First-principles data

compound & space group & method & result \\
\hline
Ni$_6$Mg$_6$Ca & #71 & DFT (r2SCAN) & average Bader charge of Ca 1.25 e; average Bader charge of Mg 1.42 e; average Bader charge of Ni -1.63 e \\
Al$_2$GaTi & #139 & DFT (r2SCAN) & orbital-resolved DOS at E$_F$ for Ti 3d (eV⁻¹ per Ti atom) 0.95; orbital-resolved DOS at E$_F$ for Ga 4s (eV⁻¹ per Ga atom) 0.026; orbital-resolved DOS at E$_F$ for Ga 4p (eV⁻¹ per Ga atom) 0.11; orbital-resolved DOS at E$_F$ for Al 3p (eV⁻¹ per Al atom) 0.15 \\